DFT results

With LDA, we obtain for CdHgTe<sub>2</sub> (#156) ((0001)-plane biaxial strain: +1%) (remark: without LO-TO splitting) a highest phonon wavenumber at q = 0 (without LO–TO splitting) of 148 cm^-1. With SevenNet-l3i5 (machine-learned potential), we obtain for NaLaZr2O6 (I-42m) (remark: without LO-TO splitting) a highest phonon wavenumber at q = 0 (without LO–TO splitting) of 786 cm^-1. With PBE, we obtain for HfTiN<sub>2</sub> (#187) (remark: without LO-TO splitting) a highest phonon wavenumber at q = 0 (without LO–TO splitting) of 666 cm^-1. Calculations on AlCu (#187) (+2% uniaxial deformation along [1-100], cell otherwise fixed) with EAM (force field) (remark: without LO-TO splitting) yield a highest phonon wavenumber at q = 0 (without LO–TO splitting) of 302 cm^-1.